Calculated properties

formula, space group, theory, other spins edge below the valence band top [eV], other spins edge above the conduction band bottom [eV]
C12H36Cl2P4W, I-42m, r2SCAN+rVV10, 0.12, 1.32
GdMo2SbO9, C2/c, r2SCAN, 0.00, 0.02
potassium magnesium plutonium chloride K2MgPuCl6, P21/c, r2SCAN+U, 4.93, 0.26
calcium zinc vanadium oxide CaZnV2O6, P-1, r2SCAN+U, 2.28, 0.74